First-principles data

compound & space group & theory & cell volume per atom [Å3/atom] \\
\hline
Mg₄P₄PbSn & No. 121 & BLYP & 23.5 \\